Computed values

Q: What does rev-vdW-DF2//r2SCAN+rVV10 give for SiCl2 adsorbed on bare Si(100), with buckled dimers (p(2×2)) (coverage 0.85 per nm², reacted: split into SiCl (on Si) and Cl (on Si), 1 Si-Cl bond opened) (remark: the same calculation in r2SCAN+rVV10 missed its lab check; other products may be lower)?
A: The reactive adsorption energy from the gas (negative if exothermic) is -2.67 eV.

Q: What does r2SCAN+rVV10 give for Hf(OiPr)4 adsorbed on amorphous SiO2 with 4.1 OH per nm² (coverage 0.34 per nm², reacted: split into HfC9H21O3 (on O) and C3H7O (on Si), 1 Hf-O bond opened) (remark: this method missed its lab check; one small patch, and a learned potential made the glass; counts from the monomer, though the vapour can be largely dimers; the surface is metastable, as it has a lower form; other products may be lower)?
A: The reactive adsorption energy from the gas (negative if exothermic) is -1.93 eV.